Simulation summary

Q: What does GGA-PBE give for WMoGe<sub>2</sub>Si<sub>2</sub> (010) (Amm2) (slab thickness = 7.0 Å)?
A: The E<sub>surf</sub> is 1.89 J/m^2.

Task: estimate the MACE-MPA-0 (machine-learned potential) result for a (11-20) slab of millerite (nickel(II) sulfide) (slab thickness = 4.7 Å).
Answer: E<sub>surf</sub> 0.62 J/m^2

Q: What does MACE-MPA-0 (machine-learned potential) give for TaVP<sub>2</sub> (100) (Imm2) (slab thickness = 8.0 Å)?
A: The E<sub>surf</sub> is 2.33 J/m^2.

Q: What does GGA-PBE give for LaFeSi (100) (P4/nmm) (slab thickness = 10.1 Å) (remark: doubtful: it includes the strain energy of another functional's geometry)?
A: The E<sub>surf</sub> is 1.47 J/m^2.

Task: estimate the MACE-MPA-0 (machine-learned potential) result for Y<sub>2</sub>GaSn<sub>2</sub>As (010) (Amm2) (slab thickness = 4.4 Å).
Answer: E<sub>surf</sub> 0.73 J/m^2

Q: What does GGA-PBE give for silica (010) (Pna2<sub>1</sub>) (slab thickness = 14.1 Å) (remark: doubtful: it includes the strain energy of another functional's geometry)?
A: The E<sub>surf</sub> is 1.92 J/m^2.
Experimentally, SiO2 (phase not stated) has a mean surface energy of 0.307 J/m² (silica).

Task: estimate the GGA-PBEsol result for tantalum phosphide (11-20) (P-6m2) (slab thickness = 6.6 Å).
Answer: E<sub>surf</sub> 2.81 J/m^2

Q: What does GGA-PBEsol give for GeSiCSn (11-20) (R3m) (slab thickness = 3.7 Å)?
A: The E<sub>surf</sub> is 0.93 J/m^2.

Task: estimate the r²SCAN result for alpha-LiFeO2-type lithium indium oxide (110) (slab thickness = 6.1 Å).
Answer: E<sub>surf</sub> 1.58 J/m^2

Task: estimate the TPSS result for the (11-20) surface of InGaZnO4 (R3m) (6.6 Å film) (remark: doubtful: it includes the strain energy of another functional's geometry).
Answer: E<sub>surf</sub> 0.98 J/m^2

Q: What does GGA-PBEsol give for Y<sub>2</sub>Sc<sub>3</sub>N<sub>5</sub> (010) (Immm) (slab thickness = 4.7 Å)?
A: The E<sub>surf</sub> is 1.13 J/m^2.

Q: What does GGA-PBE give for the (100) surface of Al2AsSb (P-4m2) (6.4 Å film)?
A: The E<sub>surf</sub> is 0.63 J/m^2.

Task: estimate the GGA-PBEsol result for Cs<sub>2</sub>PtH<sub>3</sub>F<sub>3</sub> (110) (Fmm2) (slab thickness = 6.2 Å).
Answer: E<sub>surf</sub> 0.15 J/m^2

Task: estimate the r²SCAN result for the (11-20) surface of MnCo (P-6m2) (7.3 Å film) (remark: doubtful: it includes the strain energy of another functional's geometry).
Answer: E<sub>surf</sub> 3.66 J/m^2

Q: What does GGA-PBEsol give for the (001) surface of Pt3Ag2 (C2/m) (13.5 Å film)?
A: The E<sub>surf</sub> is 1.50 J/m^2.

Task: estimate the GGA-PBE result for AuAg (11-20) (P-6m2) (slab thickness = 4.4 Å).
Answer: E<sub>surf</sub> 0.86 J/m^2

Q: What does rSCAN give for the (100) surface of Hf4AgIn (C2/m) (17.5 Å film) (remark: doubtful: it includes the strain energy of another functional's geometry)?
A: The E<sub>surf</sub> is 2.83 J/m^2.

Task: estimate the LDA result for Sn<sub>3</sub>STe<sub>2</sub> (10-10) (P-3m1) (slab thickness = 11.2 Å) (remark: doubtful: it includes the strain energy of another functional's geometry).
Answer: E<sub>surf</sub> 0.47 J/m^2

Task: estimate the PW91 result for WMo (010) (Cmmm) (slab thickness = 9.0 Å) (remark: doubtful: it includes the strain energy of another functional's geometry).
Answer: E<sub>surf</sub> 2.98 J/m^2

Task: estimate the GGA-PBEsol result for manganese arsenide (001) (Pnma) (slab thickness = 11.9 Å).
Answer: E<sub>surf</sub> 1.66 J/m^2

Task: estimate the EAM (force field) result for the (110) surface of TiNiCu (I4mm) (8.9 Å film).
Answer: E<sub>surf</sub> 1.62 J/m^2

Task: estimate the LDA result for GeSiO<sub>4</sub> (100) (P-42<sub>1</sub>m) (slab thickness = 8.6 Å).
Answer: E<sub>surf</sub> 1.49 J/m^2

Task: estimate the PET-MAD-S 1.6 (machine-learned potential) result for the (0001) surface of rhombohedral Bi (R-3m) (11.5 Å film).
Answer: E<sub>surf</sub> 0.17 J/m^2
Experimentally, Bi (phase not stated) has a mean surface energy of 0.55 J/m² (523 K).

Task: estimate the PET-OMat-S (machine-learned potential) result for RuRh<sub>2</sub>Co<sub>2</sub> (110) (I4/mmm) (slab thickness = 5.6 Å).
Answer: E<sub>surf</sub> 2.60 J/m^2

Task: estimate the PET-OMAD-S (machine-learned potential) result for Li<sub>3</sub>PS<sub>2</sub>Se<sub>2</sub> (110) (Fmm2) (slab thickness = 5.8 Å).
Answer: E<sub>surf</sub> 0.28 J/m^2

Q: What does GGA-PBEsol give for WMoSi<sub>4</sub> (100) (C2/m) (slab thickness = 3.9 Å)?
A: The E<sub>surf</sub> is 2.65 J/m^2.

Task: estimate the PBE+D3(BJ) result for GaAlNP (11-20) (R3m) (slab thickness = 3.5 Å) (remark: doubtful: it includes the strain energy of another functional's geometry).
Answer: E<sub>surf</sub> 0.70 J/m^2

Task: estimate the LDA result for the (10-10) surface of wurtzite GaN (P63mc) (11.0 Å film) (remark: doubtful: it includes the strain energy of another functional's geometry).
Answer: E<sub>surf</sub> 1.92 J/m^2

Task: estimate the r²SCAN result for Ru<sub>2</sub>Cu<sub>3</sub>Al<sub>5</sub> (110) (C2/m) (slab thickness = 4.0 Å) (remark: doubtful: it includes the strain energy of another functional's geometry).
Answer: E<sub>surf</sub> 1.94 J/m^2

Q: What does r²SCAN give for GaAlPAs (11-20) (P3m1) (slab thickness = 5.9 Å)?
A: The E<sub>surf</sub> is 0.83 J/m^2.

Q: What does EAM (force field) give for CuZr<sub>2</sub> (110) (C2/m) (slab thickness = 6.0 Å)?
A: The E<sub>surf</sub> is 1.38 J/m^2.

Q: What does GGA-PBEsol give for PdPb<sub>2</sub> (101) (I4/mcm) (slab thickness = 6.7 Å)?
A: The E<sub>surf</sub> is 0.69 J/m^2.